First-principles data

TaCo2Ni (P4/mmm)
functional: DFT-PBEsol
lowest zone-centre optic mode frequency (negative when imaginary): 162.0 cm^-1

La2ZnSi (Amm2)
functional: DFT-PBEsol
lowest zone-centre optic mode frequency (negative when imaginary): 78.73 cm^-1

TiPt4Al (Cmmm)
functional: DFT-HSE06
lowest zone-centre optic mode frequency (negative when imaginary): 63.90 cm^-1

ordered Ga0.5Al0.5P (R-3m), +1% biaxial strain in the (0001) plane
functional: GFN1-xTB (tight binding)
lowest zone-centre optic mode frequency (negative when imaginary): 50.85 cm^-1

AgGeTaO5 (C2/c)
functional: MACE-MPA-0 (machine-learned potential)
lowest zone-centre optic mode frequency (negative when imaginary): -30.19 cm^-1

MoCo (P4/mmm), +2% biaxial strain in the (001) plane, other dimensions held
functional: DFT-r2SCAN
lowest zone-centre optic mode frequency (negative when imaginary): 162.8 cm^-1

In5AlAs2Sb4 (P3m1), +1% biaxial strain in the (0001) plane
functional: MACE-MPA-0 (machine-learned potential)
lowest zone-centre optic mode frequency (negative when imaginary): 22.54 cm^-1

ordered MgSn0.5Ge0.5N2 (I-4)
functional: DFT-HSE06
lowest zone-centre optic mode frequency (negative when imaginary): 209.6 cm^-1

Si6GeC5 (P31m), +4.5% shear strain between [1-100] and [0001]
functional: DFT-HSE06
lowest zone-centre optic mode frequency (negative when imaginary): 188.1 cm^-1

Ag4TiTe4 (I-42m)
functional: PET-OMAD-S+D3(BJ) (machine-learned potential)
lowest zone-centre optic mode frequency (negative when imaginary): 18.85 cm^-1

In2Ga2NSb3 (Cm), at 3 GPa
functional: DFT-r2SCAN
lowest zone-centre optic mode frequency (negative when imaginary): 35.77 cm^-1

Ca2PF (Pmmn), +2% biaxial strain in the (001) plane
functional: DFT-HSE06
lowest zone-centre optic mode frequency (negative when imaginary): 90.49 cm^-1